Simulation summary

Within PW6B95-D3(BJ)//ωB97X-D3(BJ), the product complex of the gas-phase protolysis Ir(acac)(CO)2 + N2H4 → Ir(NH2NH)(CO)2 + Hacac (singlet; Hacac: acetylacetone (enol), acac: acetylacetonate) (remark: not checked against measurements) is found to have an enthalpy at 298 K with respect to the infinitely separated reactants of 35.3 kJ/mol.
an intermediate of the gas-phase protolysis Ir(acac)(cod) + HI → Ir(cod)I + Hacac (singlet, whose only reacting bonds are the old Ir-O and the new Ir-I, off the path; Hacac: acetylacetone (enol), acac: acetylacetonate, cod: 1,5-cyclooctadiene) was studied in PBE0-D3(BJ)//ωB97X-D3(BJ) (remark: not checked against measurements), where its enthalpy at 298 K with respect to the infinitely separated reactants equals -88.9 kJ/mol.
Within ωB97M-V//ωB97X-D3(BJ), the reactant complex (RC) for MoO2Br2 + Si(CH3)(OSiH3)3 → MoO2(CH3)Br + SiBr(OSiH3)3 in the gas phase (singlet; second reactant: a molecular model of a methyl; surface modeled: a low-k organosilicate) (remark: not checked against measurements) is found to have an enthalpy at 298 K with respect to the infinitely separated reactants of -35.5 kJ/mol.
the pre-reaction complex of the gas-phase ligand exchange NbI5 + AlH3 → NbHI4 + AlH2I (2S+1 = 1) was studied in PBE0-D3(BJ)//ωB97X-D3(BJ) (remark: not checked against measurements), where its enthalpy at 298 K with respect to the infinitely separated reactants equals -47.9 kJ/mol.
Within PW6B95-D3(BJ)//ωB97X-D3(BJ), the reactant complex of the gas-phase oxygen transfer Rh(acac) + N2O → RhO(acac) + N2 (triplet; acac: acetylacetonate) (remark: not checked against measurements; a ground state's spin is unsure) is found to have an enthalpy at 298 K with respect to the infinitely separated reactants of -71.7 kJ/mol.
Within ωB97M-V//ωB97X-D3(BJ), the product complex of the gas-phase ligand exchange TiF4 + AlH3 → TiHF3 + AlH2F (singlet) (remark: not checked against measurements) is found to have an enthalpy at 298 K with respect to the infinitely separated reactants of -112.1 kJ/mol.
the product complex of the gas-phase ligand exchange Ti(CH3)Cl3 + AlH3 → TiH(CH3)Cl2 + AlH2Cl (singlet) was studied in PW6B95-D3(BJ)//ωB97X-D3(BJ) (remark: not checked against measurements), where its enthalpy at 298 K with respect to the infinitely separated reactants equals -93.0 kJ/mol.
the reactant complex of the gas-phase oxidative addition Ru(tmm)(CO)2 + SiH2Cl2 → RuH(SiHCl2)(tmm)(CO)2 (singlet; tmm: trimethylenemethane) was studied in PW6B95-D3(BJ)//ωB97X-D3(BJ) (remark: not checked against measurements), where its enthalpy at 298 K with respect to the infinitely separated reactants equals -59.8 kJ/mol.
the initial complex formed between NiCl2 and N2H4 in the gas phase before protolytic cleavage to Ni(NH2NH)Cl and HCl (total spin 1) was studied in ωB97M-V//ωB97X-D3(BJ) (remark: not checked against measurements), where its enthalpy at 298 K with respect to the infinitely separated reactants equals -132.1 kJ/mol.
the reactant complex of the gas-phase reaction Hf(N(CH3)2)3Cp + C6H5OH → Hf(OC6H5)(N(CH3)2)3 + CpH (singlet; second reactant: a molecular model of a phenolic hydroxyl; surface modeled: an oxidised carbon mask, or a resist) was studied in PW6B95-D3(BJ)//ωB97X-D3(BJ) (remark: not checked against measurements), where its enthalpy at 298 K with respect to the infinitely separated reactants equals -41.3 kJ/mol.
Within PW6B95-D3(BJ)//ωB97X-D3(BJ), the product complex of the gas-phase silylation Co(CH2CHCH2)(CO)3 + SiH4 → Co(SiH3)(CO)3 + CH3CHCH2 (singlet) (remark: not checked against measurements) is found to have an enthalpy at 298 K with respect to the infinitely separated reactants of -59.6 kJ/mol.
the product complex of the gas-phase ligand exchange Ru(C2H5)Cp(CO)2 + AlH3 → RuHCp(CO)2 + AlH2(C2H5) (2S+1 = 1) was studied in PBE0-D3(BJ)//ωB97X-D3(BJ) (remark: not checked against measurements), where its enthalpy at 298 K with respect to the infinitely separated reactants equals -122.8 kJ/mol.
the pre-reaction complex of the gas-phase protolysis TaF5 + (CH3)3CNH2 → Ta((CH3)3CNH)F4 + HF (2S+1 = 1) was studied in PW6B95-D3(BJ)//ωB97X-D3(BJ) (remark: not checked against measurements), where its enthalpy at 298 K with respect to the infinitely separated reactants equals -142.4 kJ/mol.
the reactant-complex minimum on the gas-phase potential energy surface for the oxidative addition RhCl(CO)2 + Si2H6 → Rh(SiH3)2Cl(CO)2 (2S+1 = 1) was studied in r2SCAN-D4//ωB97X-D3(BJ) (remark: not checked against measurements), where its enthalpy at 298 K with respect to the infinitely separated reactants equals -89.5 kJ/mol.
the reactant complex of the gas-phase abstraction CuI + CH3 → Cu + CH3I (spin doublet) was studied in r2SCAN-D4//ωB97X-D3(BJ) (remark: not checked against measurements), where its enthalpy at 298 K with respect to the infinitely separated reactants equals -140.4 kJ/mol.
the pre-reactive complex for HfI4 + Si(OH)2(OSiH3)2 → Hf(OSi(OH)(OSiH3)2)I3 + HI (gas phase) (singlet; second reactant: a molecular model of a geminal silanol; surface modeled: silica) was studied in ωB97M-V//ωB97X-D3(BJ) (remark: not checked against measurements), where its enthalpy at 298 K with respect to the infinitely separated reactants equals -94.5 kJ/mol.